Computed values

Pb$_{4}$MgS$_{4}$Se (100) (C2/m, No. 12), 11.8 Å film / GGA-PBEsol / E$_{surf}$ 0.4 J/m2
BiSn$_{2}$Au (11$\bar{2}$0) (R$\bar{3}$m, No. 166), 6.4 Å film / rMS-RPBEl (remark: doubtful: it includes the strain energy of another functional's geometry) / E$_{surf}$ 0.5 J/m2
IrPdCuGa (F-43m), (110) surface, 10.6 Å film / r²SCAN / E$_{surf}$ 1.8 J/m2
AlRu$_{4}$Ta$_{2}$Ti (11$\bar{2}$0) (R$\bar{3}$m, No. 166), 6.5 Å film / GGA-PBEsol / E$_{surf}$ 2.7 J/m2